Calculated properties

1. In-Ga-Zn oxide (amorphous, 1:3:6 metal atomic ratio), O atom (bonded to 1 Ga and 3 Zn; 2.67 Å from the defect) at an O vacancy (charge +2; the missing O was bonded to 1 Ga and 3 Zn; nearest metals Zn at 2.2 Å, Ga at 2.5 Å, Zn at 2.6 Å, Zn at 2.7 Å and Zn at 3.4 Å): LAK on r2SCAN geometries (remark: such values missed their lab check; a learned potential made the glass) oxygen-17 quadrupolar coupling C_Q 3.39 MHz
2. the reaction CH3CCHC(CH3)O* + O* → CH3CCHC(CH2)O* + OH* on Mo(110): harmonic transition-state theory on rev-vdW-DF2 (remark: this method missed its lab check on barriers) log10(k$_{f}$/s⁻¹) at 200 °C, per site at unit coverages -0.9, log10(k$_{f}$/s⁻¹) at 300 °C, per site at unit coverages 1.5, log10(k$_{f}$/s⁻¹) at 400 °C, per site at unit coverages 3.2, base-10 logarithm of the per-site reverse rate constant in s⁻¹ at 300 °C and unit coverages 6.7
3. a-Ga-Zn-O (cation ratio Ga:Zn = 1:5), O atom (bonded to 1 Ga and 3 Zn at 1.91 to 2.05 Å), pristine structure from quench run 2: LAK on r2SCAN geometries (remark: such values missed their lab check; a learned potential made the glass; the sign means little, as η is near 1) oxygen-17 quadrupolar coupling C_Q -3.18 MHz
4. S at the Σ7 (111) twist grain boundary in fcc Cu, substitutional at Cu site, 2.58 solute atoms/nm²: r²SCAN (remark: the solute changed the boundary's structure) shortest S–Cu interatomic distance 2.34 Å, Bader-analysis charge state of the sulfur solute (negative = electrons gained) -0.76 e, increase in normal expansion over the pure, solute-free grain boundary 0.03 Å